Within r²SCAN, CuHo₃SiS₇ (P6₃) is found to have an electronic permittivity of 6.90, an ionic permittivity of 8.34, a refractive index of 2.63, a birefringence of 0.057, a reflectance below the gap of 0.201 and an electronic polarisability of 37.5 Å³ per formula unit. GaFeLa₃S₇ (P6₃) was studied in r²SCAN, where its rms displacement along one axis at 298 K (La) equals 0.098 Å, its rms displacement along one axis at 298 K (Fe) equals 0.109 Å, its rms displacement along one axis at 298 K (Ga) equals 0.095 Å and its rms displacement along one axis at 298 K (S) equals 0.099 Å.